Computed values

## isopropanol adsorbed on clean Ni(111), coverage 1.20 per nm², intact
vdW-DF2 results
shortest bond from adsorbate O to surface Ni: 2.21 Å